DFT results

We ran DFT-r2SCAN on In at the Ru(0001)/O-terminated α-quartz SiO2(0001) coincidence interface (lowest-energy site, one solute atom per 0.82 nm², 13:4 surface unit cell match, twist angle 13.9°, SiO2 strain -0.9% and -0.9%) (remark: an idealized interface, with no sites tried inside the SiO2) and found that its r_min(In–O) measured from the solute is 2.29 Å, its r_min(In–Ru) measured from the solute is 2.81 Å, its r_min(In–Si) measured from the solute is 3.09 Å, its net Bader charge of the In solute is 1.16 e and its indium solute atomic volume from Voronoi analysis is 15.2 Å3.